| Compound | System | Method | O-H distance (breaking bond) [Å] | O-H Mayer bond order (breaking bond) | Rh-O distance (forming bond) [Å] | Rh-O Mayer bond order (forming bond) | Rh-H distance (forming bond) [Å] | Rh-H Mayer bond order (forming bond) |
|---|---|---|---|---|---|---|---|---|
| transition state of the gas-phase oxidative addition Rh(hfac)(CO) + CH3OH → RhH(CH3O)(hfac)(CO) | singlet path; hfac: hexafluoroacetylacetonate | ωB97X-D3(BJ) | 1.55 | 0.26 | 2.00 | 0.66 | 1.53 | 0.75 |